Computed values

## Al1 Be2 F14 H4 In1 N1 Na2 Tl3 (space group P1, triclinic)
DD-RSH-CAM with spin-orbit coupling results
calculated energy by which the lowest direct gap exceeds the band gap with the DD-RSH-CAM functional: 0.06 eV

## HgAs4 (space group P212121)
r2SCAN results
bulk modulus K: 35 GPa

## Cs1 F6 In3 (space group Fm-3m, cubic)
G0W0 from r2SCAN results
G0W0/r2SCAN relative band narrowing at EF: -4 %
r2SCAN+G0W0 occupied QP bandwidth: 1.96 eV
Z(EF) from r2SCAN-based G0W0: 0.60

## TiNiSb (space group F-43m)
r2SCAN+rVV10, from the Fermi surface results
average plasma frequency: 2.41 eV